Calculated properties

Crystal  System  Method  Remark  Bader effective charge of an individual Ga atom at a distance of 3.2 Å from the defect center [e]  Average Bader charge of 2 N atoms 3.3 Å from the defect center [e]  Average Bader charge of 2 N atoms 3.7 Å from the defect center [e]  Bader effective charge of an individual N atom at a distance of 3.9 Å from the defect center [e]  Bader effective charge of an individual Ga atom at a distance of 5.5 Å from the defect center [e]
α-gallium nitride  complex formed by a nitrogen vacancy defect and a hydrogen interstitial, q = 0  r2SCAN meta-GGA  the vacancy's electrons may be shared out unevenly  1.62  -1.60  -1.61  -1.61  1.62